First-principles data

With r2SCAN, we obtain for a (010) slab of Si1 Y3 [Pnma] (13.6 Å thick) a computed energy band gap of 0.00 eV.

Calculations on ordered Al0.125Ga0.875P0.5As0.5 [P-1] with PBEsol yield a computed energy band gap of 0.00 eV.